When the (11-20) surface of CdIn4P4S [No. 160] (top layer CdIn4P4S, then CdIn4P4S) is calculated with r²SCAN+rVV10, the scalar surface stress ½ Tr f (positive if tensile) is 0.4 N/m.
When a sulfur-on-cadmium antisite defect in CdS (cadmium sulfide) [No. 186] (2b position, fractional coordinates 1/3, 2/3, 0.25) is calculated with HSE06, the charge-state transition level (2+/1+) referenced to the VBM is 0.11 eV, the charge-state transition level (2+/1+) under the CBM is 2.07 eV, the charge-state transition level (1+/0) referenced to the VBM is 0.84 eV, the donor ionization energy (1+/0) is 1.34 eV, the acceptor ionization energy (0/1-) is 1.82 eV and the charge-state transition level (0/1-) under the CBM is 0.36 eV.
When the (101) surface of chalcopyrite copper iron sulfide (top layer half a plane of S, then Fe, S and Cu, from the bulk band edges) is calculated with r2SCAN, the CBM depth below vacuum is 5.85 eV.
We ran r²SCAN+rVV10 on the (11-1) surface of Cu2Ga2Te3S [No. 5] (top layer CuGaTeS, then GaTe and, on the other side, top layer Cu, then Te) and found that its mean E_surf is 0.52 J/m^2 and its average of the principal surface stresses (mean of both faces, tension positive) is 0.3 N/m.
When a hydrogen vacancy defect in C13H8AgF3N2O3S2 [No. 2] (Wyckoff position 2i (0.47, 0.64, 0.51), chemical potentials set by the decomposition products) is calculated with r²SCAN+rVV10 with HSE06 band edges, the defect formation energy E^f for a mid-gap Fermi level is 1.67 eV.
When fluorine replacing sulfur in Cu2MgTiS4 [No. 121] is calculated with HSE06 (remark: further charges may be stable), the charge-state transition level (1+/0) referenced to the VBM is 1.11 eV and the donor ionization energy (1+/0) is 0.84 eV.
When an oxygen–gallium defect pair (O_{i}–Ga_{Al}) in alpha-alumina is calculated with PBE0 (remark: the host may rearrange around Ga_Al–O_i(+2)), the charge-state transition level (2+/1+) referenced to the VBM is 0.54 eV.
When the (103) surface of SrAu2Si2 [I4/mmm] (ending in Au over Si) is calculated with r2SCAN, the work function Φ is 3.93 eV.